Calculated properties

According to r²SCAN+U, lithium cobalt oxide in I-42d, #122 has a net moment of 0.00 μB/atom.
According to r2SCAN meta-GGA, indium hydroxide in Cc, #9 has a net moment of 0.00 μB/atom.
At the r2SCAN meta-GGA level, Ru3Ga2Al in P4/mmm, #123 shows a net moment of 0.00 μB/atom.
According to r2SCAN meta-GGA, Ta2O3I4 in R3, #146 has a net moment of 0.00 μB/atom.
According to r2SCAN meta-GGA, ScBeGa in P63/mmc, #194 has a net moment of 0.00 μB/atom.
At the r2SCAN meta-GGA level, KBaRuH7 in P-421m, #113 shows a net moment of 0.00 μB/atom.
At the r2SCAN meta-GGA level, SrCu2PdO4 in P4/mmm, #123 shows a net moment of 0.01 μB/atom.
According to r²SCAN+rVV10, Mg9Cr2Sb2Se7 in I4/mmm, #139 has a net moment of 0.00 μB/atom.
At the r²SCAN+rVV10 level, cubic cesium strontium chloride shows a net moment of 0.00 μB/atom.
According to PBE0, Pb2CdF6 in P-3m1, #164 has a net moment of 0.00 μB/atom.
At the r2SCAN meta-GGA level, LuSc2ReC4 in Immm, #71 shows a net moment of 0.00 μB/atom.
At the r²SCAN+rVV10 level, monoclinic CsSnCl3 in P21/c shows a net moment of 0.00 μB/atom.